{"compound": "AlSb (space group F-43m) doped with 5.4×10²⁰ cm⁻³ Ge occupying 3.12% of the Al sublattice", "system": "periodic dopant array, charge state q = 0, cell fixed to the undoped r2SCAN+rVV10 lattice, no SOC", "method": "TASK on r2SCAN geometries", "remark": "not checked against measurements", "calculated average position of the spin-minority impurity-derived gap band with respect to the valence band top [eV]": 1.65, "calculated bottom of the in-gap minority-spin impurity band, measured from the valence band maximum [eV]": 1.32, "calculated top of the minority-spin in-gap impurity band relative to the VBM [eV]": 1.74, "electron filling of the in-gap impurity band (minority spin) [%]": 6, "Ge contribution to the minority-spin impurity band in the band gap [%]": 22, "weight on the first coordination shell of Ge of the minority-spin impurity band (IB) within the bandgap [%]": 51}
{"compound": "zinc-doped c-BN (F-43m) (Zn on 1.56% of B sites, 1.3×10²¹ Zn atoms per cm³)", "system": "neutral dopants on a regular lattice, r2SCAN cell of the dopant-free crystal, SOC off", "method": "DFT (r2SCAN)", "remark": "not checked against measurements; its carriers are neither clearly free nor bound; the valence band edge is ill-defined", "calculated average position of the spin-minority impurity-derived gap band with respect to the valence band top [eV]": 0.31, "calculated bottom of the in-gap minority-spin impurity band, measured from the valence band maximum [eV]": 0.19, "calculated top of the minority-spin in-gap impurity band relative to the VBM [eV]": 0.44, "electron filling of the in-gap impurity band (minority spin) [%]": 52, "Zn contribution to the minority-spin impurity band in the band gap [%]": 18, "weight on the first coordination shell of Zn of the minority-spin impurity band (IB) within the bandgap [%]": 37}
{"compound": "AlN (hexagonal, P63mc) with 6.25% Se occupancy on the N site (3.0×10²¹ cm⁻³)", "system": "neutral dopants on a regular lattice, r2SCAN cell of the dopant-free crystal, SOC off", "method": "DFT (r2SCAN)", "remark": "not checked against measurements; the structure may be peculiar to so small a cell", "calculated average position of the spin-minority impurity-derived gap band with respect to the valence band top [eV]": 0.19, "calculated bottom of the in-gap minority-spin impurity band, measured from the valence band maximum [eV]": -0.26, "calculated top of the minority-spin in-gap impurity band relative to the VBM [eV]": 0.55, "electron filling of the in-gap impurity band (minority spin) [%]": 100, "Se contribution to the minority-spin impurity band in the band gap [%]": 35, "weight on the first coordination shell of Se of the minority-spin impurity band (IB) within the bandgap [%]": 11}
{"compound": "Sn-substituted 2H-WSe2 (P63/mmc, 4.17% of W replaced, N_Sn = 6.7×10²⁰ cm⁻³)", "system": "bulk layered host, neutral dopant superlattice, pristine r2SCAN+rVV10 lattice constants, dopant site symmetry -6m2, without spin-orbit coupling", "method": "LAK on r2SCAN+rVV10 geometries", "remark": "not checked against measurements; another form is close in energy, and other methods may prefer it; the valence band edge is ill-defined", "calculated average position of the spin-minority impurity-derived gap band with respect to the valence band top [eV]": 0.37, "calculated bottom of the in-gap minority-spin impurity band, measured from the valence band maximum [eV]": 0.12, "calculated top of the minority-spin in-gap impurity band relative to the VBM [eV]": 0.57, "electron filling of the in-gap impurity band (minority spin) [%]": 33, "Sn contribution to the minority-spin impurity band in the band gap [%]": 3, "weight on the first coordination shell of Sn of the minority-spin impurity band (IB) within the bandgap [%]": 8}
{"compound": "heavily doped Si (Fd-3m) with Zn substituting for 0.781% of the host atoms (3.9×10²⁰ cm⁻³)", "system": "neutral dopants on a regular lattice, r2SCAN cell of the dopant-free crystal, SOC off", "method": "LAK on r2SCAN geometries", "remark": "not checked against measurements; its carriers are neither clearly free nor bound; the valence band edge is ill-defined", "calculated average position of the spin-minority impurity-derived gap band with respect to the valence band top [eV]": 0.14, "calculated bottom of the in-gap minority-spin impurity band, measured from the valence band maximum [eV]": -0.03, "calculated top of the minority-spin in-gap impurity band relative to the VBM [eV]": 0.31, "electron filling of the in-gap impurity band (minority spin) [%]": 33, "Zn contribution to the minority-spin impurity band in the band gap [%]": 15, "weight on the first coordination shell of Zn of the minority-spin impurity band (IB) within the bandgap [%]": 26}